According to r2SCAN, the (105) Zn4Ca2Sr surface (#71) (remark: perhaps lowered by a distortion) has a surface energy σ of 0.58 J/m².
At the r2SCAN level, CaSb3 (P-1) shows a crystal density of 5.52 g cm⁻³, an energy above the lowest-energy combination of other phases of 20 meV/atom, an E_coh of 2.96 eV per atom and a D(E_F) of 0.03 per eV per atom.
According to PBEsol, Pd2BaP2 (#139) has a phonon contribution to the resistivity at T = 300 K along the best-conducting axis of 21.33 micro-ohm cm, a ratio of the largest to the smallest principal resistivity of 2.20, a phonon-limited electrical resistivity at 77 K from the Ziman formula of 6.89 micro-ohm cm, a phonon-limited TCR at 300 K of 0.349 % per K, a Drude scattering time τ at 300 K of 6.5 fs and a ħω_p (PBEsol) of 4.72 eV.
At the r2SCAN level, Sc2Ni3 (I4/mmm) shows a modulus of elasticity in shear of 42 GPa and a Young's modulus of 112 GPa.
According to r2SCAN, the (114) Cu2Ni5Ta surface (#139) (non-spin-polarized) has a surface energy σ of 2.20 J/m².
At the r2SCAN level, W3V (#225) shows a modulus of elasticity in shear of 125 GPa and a Young's modulus of 329 GPa.
According to r2SCAN, Mn2VAl (Fm-3m) has a modulus of elasticity in shear of 82 GPa and a Young's modulus of 195 GPa.
According to HSE06, GaInTeO6 (#150) (temperature: 300) has a c-axis lattice thermal conductivity at 300 K from the Boltzmann transport equation with HSE06 of 8.93 W/(m·K).
According to r2SCAN, the (0001) surface of MnCo5Al4 (R-3m) has a surface energy σ of 2.50 J/m².
At the r2SCAN level, the (01-15) surface of ScAlO3 (R-3) shows a surface energy σ of 1.62 J/m².
According to r2SCAN, the (100) surface of pseudowollastonite-type BaGeO3 (C2/c) has a surface energy σ of 0.64 J/m².
According to r2SCAN, GaFeTa4 (#156) has a total magnetic moment per atom of 0.00 μB per atom.